{"formula": "a-Al2O3 (7.2 OH/nm²)", "case": "inhibitor layer of 2,2,6,6-tetramethyl-3,5-heptanedione (enol) (bound by Hthd + OH* → C11H19O2* + H2O), 1.11 nm² cell, 0.9 molecules per nm²", "xc": "r2SCAN+rVV10", "remark": "one patch of a glass that a learned potential made; the slab has a lower form", "mean d(O-Al) of the bonds to the surface [angstrom]": 1.87, "mean charge of a molecule's largest adsorbed fragment from Bader analysis [e]": -0.89, "change in cell dipole moment relative to the uninhibited surface, positive with the positive end outward [e Å]": 0.62}